We ran r2SCAN on HSE06 geometries on Ir_Zr in monoclinic zirconium(IV) oxide (P2_1/c, monoclinic) (charge +3, spin 2, about C1 symmetry, nucleus: O with 1 Ir at 1.88 Å and 2 Zr at 2.26 to 2.48 Å, 1.88 Å from the atom with the most spin) (remark: in a test radical the isotropic part was over 25% off the all-electron value) and found that its isotropic ¹⁷O hyperfine constant A_iso is -12.8 MHz and its ¹⁷O dipolar hyperfine coupling T (A∥ = a_iso + 2T) is 8.02 MHz.
When the (La_Al + C_Al) complex in α-aluminum(III) oxide (R-3c, rhombohedral) (charge 0, spin 1/2, about C1 symmetry, nucleus: O with 1 C at 1.42 Å and 3 Al at 1.90 to 2.11 Å, 1.42 Å from the atom with the most spin) is calculated with DD-PBE0 on HSE06 geometries, the isotropic ¹⁷O hyperfine constant A_iso is -37.0 MHz, the ¹⁷O dipolar hyperfine coupling T (A∥ = a_iso + 2T) is -10.8 MHz, the ¹⁷O quadrupolar coupling constant CQ is -7.65 MHz and the N↑ − N↓ in the atom's Voronoi cell is 0.054 electrons.